Computed values

We ran transition-state theory on r²SCAN+rVV10 on the reaction O-H* + Ru(cymene)(chd) → O-Ru(cymene)(chd·H)* (Ru(cymene)(chd) = (1,3-cyclohexadiene)(p-cymene)ruthenium) at a full inhibitor layer of acetic acid (bound by AcOH + OH* → C2H3O2* + H2O; 3.4 per nm²) on amorphous SiO2 surface with an OH density of 4.1 nm⁻² (lateral cell area 1.45 nm², under 10 Pa of gas) (remark: not checked against measurements; no saddle was found; one patch of a glass that a learned potential made; the products lie above the transition state; the slab has a lower form; with estimated vibrations) and found that its log10 of the forward rate per site in s⁻¹, ignoring the reverse reaction (250 °C) is -13.6.